DFT results

[HSEsol] Ni2AuIn intermetallic in P6mm, (10-10)-oriented surface, film thickness 5.8 Å (remark: doubtful: it includes the strain energy of another functional's geometry): surface energy σ = 1.35 J/m^2
[r2SCAN+SOC] YCuZn intermetallic in P-62m, (10-10)-oriented surface, film thickness 12.2 Å (remark: doubtful: it includes the strain energy of another functional's geometry): surface energy σ = 1.59 J/m^2
[PET-OMAD-S (machine-learned potential)] BaMgGaSn2 intermetallic in I-4m2, (100)-oriented surface, film thickness 9.4 Å: surface energy σ = 0.52 J/m^2
[HSE06] Cd2MgSSe2 in Immm, (010)-oriented surface, film thickness 11.0 Å: surface energy σ = 0.27 J/m^2
[PBEsol] niobium titanium molybdenum carbide (Nb2TiMoC4) in I-4m2, (100)-oriented surface, film thickness 8.8 Å: surface energy σ = 1.62 J/m^2
[PET-OMat-S (machine-learned potential)] MgY4Zn2Al intermetallic in R-3m, (10-10)-oriented surface, film thickness 4.4 Å: surface energy σ = 1.02 J/m^2
[HSE06] NbRhNi intermetallic in Amm2, (100)-oriented surface, film thickness 13.5 Å (remark: doubtful: it includes the strain energy of another functional's geometry): surface energy σ = 2.46 J/m^2
[r2SCAN] Zr2MoSi6 in C222, (001) surface, 6.7 Å film: surface energy σ = 1.72 J/m^2